Simulation summary

When intermetallic TiZn2Sn (P4/mmm) is calculated with LAK, the energy of formation is -0.12 eV/atom. When Na2TeBr4I2 (C2/m) is calculated with PBEsol, the bulk modulus is 13 GPa. When Bi2Te5 (C2/m) is calculated with rVV10, the energy of formation is -0.03 eV/atom. We ran HSE06 on L12 Mn3Ge (Pm-3m) (+1.2% strain applied along the [001] axis) (remark: doubtful; without LO-TO splitting) and found that its top optical phonon is 225 cm-1. We ran MS0 on Au (+0.75% strain applied along the [111] axis) and found that its resistivity times mean free path, ρλ (in the basal plane) is 8.215 10⁻¹⁶ Ω m², its resistivity times mean free path, ρλ (along c) is 8.395 10⁻¹⁶ Ω m², its energy relative to the unstrained cell is 0.301 meV/atom and its uniaxial stress, positive in tension is 0.593 GPa. When the lithium lutetium ruthenium oxide LiLu2RuO6 (P2_1/c) (-2.4% strain applied along the [010] axis) is calculated with HISS, the volume is 10.8 Å³/atom. When Pb2Zn2Se3Te (Cm) is calculated with r2SCAN (remark: without LO-TO splitting), the top optical phonon is 204 cm-1. We ran HSE06 on Ga2SiO5 (Cmcm) and found that its calculated band gap is 5.14 eV. When intermetallic Rh3PdGa2 (P2/m) is calculated with PBEsol, the bulk modulus is 222 GPa. We ran r2SCAN on Ga2Al2P3Bi (P3m1) and found that its calculated band gap is 0.00 eV. When SnGeSTe (Pm) ((100) biaxial strain, ε = -1%) is calculated with mBEEF, the calculated band gap is 0.00 eV. When intermetallic Nb2NiAl3 (R-3m) is calculated with MS-B86bl, the calculated band gap is 0.00 eV. We ran r²SCAN+D3(BJ)-ATM on the calcium tantalum oxide Ca3Ta2O8 (C2/m) and found that its hole mass (harmonic mean over directions) is 2.522 m_e. We ran r²SCAN+SOC on intermetallic MnPd2Pb (Fm-3m) and found that its net moment is 1.12 μB/atom. We ran HSE06 on CuAl3P2Te2 (P-4m2) and found that its calculated band gap is 1.41 eV. We ran HSE06 on In2CCl2 (P-3m1) and found that its energy of formation is -0.15 eV/atom. When AuCuInGaTe3Se (P1) is calculated with PBEsol, the density is 6.703 g/cm³, the mean distance to the nearest neighbour is 2.518 Å, the lattice constant a is 6.096 Å, the lattice constant b is 6.106 Å, the lattice constant c is 7.394 Å and the mean distance from Te to its 4 nearest neighbours is 2.674 Å. When Al4SeS3 (Cm) is calculated with HSE06+D3(BJ) (remark: without LO-TO splitting), the top optical phonon is 508 cm-1. When Sr4Mg4Si3Ge (Pm) is calculated with PET-OMAD-S (machine-learned potential), the volume is 24.8 Å³/atom. We ran r2SCAN on V2AlC MAX phase (P63/mmc) (+4.5% uniaxial strain along [1-100]) and found that its lowest optical phonon at the zone centre (negative if imaginary) is 110.2 cm⁻¹. When antiperovskite La3AlC is calculated with OFR2, the volume is 27.6 Å³/atom. When Be4Zn4S7Se (P3m1) is calculated with PBEsol, the lowest optical phonon at the zone centre (negative if imaginary) is 40.09 cm⁻¹, the mean electronic relative permittivity is 5.806, the long-wavelength refractive index (mean over directions) is 2.409 and the birefringence (extraordinary less ordinary index) is 0.049. We ran r2SCAN on ScPdCdZn (F-43m) and found that its energy of formation is -0.47 eV/atom. When the silver indium telluride AgInTe2 (I-42m) ((110) biaxial strain, ε = -0.5%) is calculated with PBEsol, the energy relative to the unstrained cell is 0.250 meV/atom and the mean in-plane stress, positive in tension is -0.246 GPa.